| Formula | System | Method | Remark | Specific surface energy (mean of both faces, relative to the crystal and free HF and H2O at 0 K) [J m⁻²] | Total energy referenced to the monoclinic (P21/c) bulk crystal and isolated HF and H2O at T = 0 K [meV per cation] | Energy of the parent bulk crystal relative to the bulk monoclinic (P21/c) phase [meV per cation] | Oxygen-to-fluorine substitution energy of the bare film per O replaced by 2 F (reactant HF, byproduct H2O, negative if favorable) [eV] | Magnitude of the vacuum-level step across the film [eV] | Change in ionization potential relative to the bare film (from the bulk VBM, averaged over both surfaces) [eV] |
|---|---|---|---|---|---|---|---|---|---|
| M-phase (P21/c) Hf0.5Zr0.5O2 (001) film with 2 layers of metal ions and vacuum on both sides | Hf and Zr in alternate planes, with 2 × (O replaced by 2 F) on each face per 27 Å² cell | r2SCAN+rVV10 | not checked against measurements | -0.99 | -818.5 | 0.4 | -2.580 | 0.11 | 2.42 |